According to HSE12s, SnSi4C2Ge3 [Cm, #8] has a density of states within about 0.4 eV of the Fermi level of 0.115 states/eV per atom.
According to r²SCAN+D4, BaAgAuF12 [Pmm2] (remark: doubtful: it includes the strain energy of another functional's geometry) has a formation energy of -1.61 eV/atom.